ordered In0.2Ga0.8N (Imm2, no. 44), neutral nitrogen vacancy (V_N) (next to 2 Ga and 2 In), 30-atom supercell, referenced to the pure elements by HSE06 (remark: doubtful: it includes the strain energy of another functional's geometry) => E_form 2.65 eV
C54 TiGe2 (Fddd), (010) surface, 10.7 Å film by r2SCAN => ⟨d_NN⟩ 2.604 angstrom, slab thickness between the outermost nuclei 9.857 angstrom, min. internuclear distance 2.553 angstrom
TiCo4Pt (F-43m, no. 216) by TM (remark: doubtful) => electronic DOS in a window of about ±0.4 eV centered on the Fermi energy 1.215 states/eV per atom, spin polarization around the Fermi energy -62.65 %, largest single-site spin moment (m_max) 1.604 μ_B
Ta3W4Mo2(10-10) surface (P-3m1, no. 164), 7.8 Å thick layer by r2SCAN => electronic DOS in a window of about ±0.2 eV centered on the Fermi energy 0.857 states/eV per atom
Rb2Mn3S4 (Ibam, no. 72), neutral manganese vacancy (V_Mn) (site 2 of 2), periodic cell with 36 atoms by SOGGA11 (remark: not the ground state) => net μ_spin per cell 53 μ_B, largest single-site spin moment (m_max) 4.249 μ_B
Ni3GeSi (P-6m2, no. 187) by mBEEF (remark: doubtful: it includes the strain energy of another functional's geometry) => heat of formation -0.40 eV/atom
RbB2NbO6 (Pmn21, no. 31), molybdenum substitutional on niobium (Mo_Nb), 1 in every 4 substituted by DD-RSH-CAM (remark: doubtful) => calculated widest gap in the density of states around E_F 4.566 eV
Au2AgZn(110) surface (P4/mmm, no. 123), 4.2 Å thick layer by r2SCAN => surface energy per unit area 0.92 J/m²
ordered Cd0.2Hg0.8S0.2Se0.8(100) surface (Imm2, no. 44), 8.6 Å thick layer by r2SCAN => VBM depth below vacuum 5.65 eV
MoNi2Al (P4/mmm, no. 123) by PBEsol => electronic DOS in a window of about ±0.4 eV centered on the Fermi energy 0.754 states/eV per atom
Ba2NbMoO6 (Fm-3m, no. 225), gallium substitutional on molybdenum (Ga_Mo), 1 in every 4 substituted by PBEsol => electronic DOS in a window of about ±0.4 eV centered on the Fermi energy 0.266 states/eV per atom, spin polarization around the Fermi energy 12.03 %, net μ_spin per cell 4.948 μ_B, largest single-site spin moment (m_max) 0.828 μ_B
MoRuAl4(010) surface (Cmmm, no. 65), 4.2 Å thick layer by r2SCAN (remark: doubtful: it includes the strain energy of another functional's geometry) => surface energy per unit area 1.30 J/m²
Sr2In3Bi2(100) surface (C2/m, no. 12), 16.8 Å thick layer by LDA => electronic DOS in a window of about ±0.2 eV centered on the Fermi energy 0.426 states/eV per atom
BaSrNiO4 (Cmcm, no. 63) by HSE06 => calculated bandgap energy 0.00 eV
Ba2MnO4 (I4/mmm, no. 139), rubidium substitutional on barium (Rb_Ba), 1 in every 10 substituted by PBEsol+DMFT (remark: not the ground state) => largest paramagnetic-state d-shell local moment at long times 2.821 μ_B, largest instantaneous d-shell moment m_inst 3.070 μ_B
U2Ni12P7 (P-6) by PBEsol (remark: doubtful) => spin polarization around the Fermi energy 27.99 %
SrPtZn(100) surface (P4/nmm, no. 129), 10.8 Å thick layer by GAM => electron work function 3.07 eV
Ga2BN3 (Imm2, no. 44), neutral nitrogen vacancy (V_N) (next to 1 B), 30-atom supercell, referenced to the pure elements by r2SCAN+D3(BJ) (remark: doubtful: it includes the strain energy of another functional's geometry) => E_form 3.79 eV
Hf4AuGeC2 (Amm2, no. 38) by EV93 => electronic DOS in a window of about ±0.4 eV centered on the Fermi energy 0.436 states/eV per atom
Pd3Ni(100) surface (I4/mmm, no. 139), 7.6 Å thick layer by LDA => magnetization M 0.41 Bohr magnetons per atom
MgCd2Y3PtCu2 (Amm2, no. 38) by PBEsol => R at 589 nm 58.58 %, optical constant n at 589 nm 2.184, k at 589 nm 3.310, optical constant n at 193 nm 1.093, k at 193 nm 1.743
LaFe2Si(11-20) surface (R3m, no. 160), 7.8 Å thick layer by HSE12s => electronic DOS in a window of about ±0.2 eV centered on the Fermi energy 0.487 states/eV per atom, spin polarization around the Fermi energy -10.10 %, largest single-site spin moment (m_max) 3.110 μ_B
BiTaO4 (P-1, no. 2), nickel substitutional on tantalum (Ni_Ta) (site 1 of 2), 1 in every 4 substituted by PBEsol => net μ_spin per cell 0.945 μ_B, largest single-site spin moment (m_max) 0.194 μ_B
Pb2FeBiO6(010) surface (C2/m, no. 12), 8.5 Å thick layer by PBEsol (remark: not the ground state) => surface energy per unit area 0.82 J/m²
Rh2PtNiAl4 (R-3m, no. 166) by PBEsol => electronic DOS in a window of about ±0.4 eV centered on the Fermi energy 0.500 states/eV per atom
Au3Al2 (Pnma, no. 62) by HSEsol (remark: doubtful) => electronic DOS in a window of about ±0.4 eV centered on the Fermi energy 0.186 states/eV per atom
Fe2Pt2PdNi(010) surface (Cm, no. 8), 7.6 Å thick layer by HSE12 => electron work function 4.61 eV
Ag5CuSn2 (Fmm2, no. 42), neutral silver vacancy (V_Ag) (site 2 of 5), periodic cell with 32 atoms by r2SCAN => average nearest-neighbor outward relaxation at the defect site -0.032 angstrom, max. displacement of host atoms 0.100 angstrom
16H polytype of CdI2 (P63mc, no. 186), 2D sheet, N = 3 layers by LDA => energy of cleavage 0.12 J/m²
Y2ScAs2 (P4/mbm, no. 127), phosphorus substitutional on arsenic (P_As), 1 in every 12 substituted by SevenNet-0 (machine-learned potential) => substitution energy -0.22 eV
MgZr3N (Pmmm) by PBEsol => electronic DOS in a window of about ±0.4 eV centered on the Fermi energy 0.637 states/eV per atom
A15 V3Pd, gold substitutional on palladium (Au_Pd), 1 in every 8 substituted by v2-sregTM => electronic DOS in a window of about ±0.4 eV centered on the Fermi energy 1.336 states/eV per atom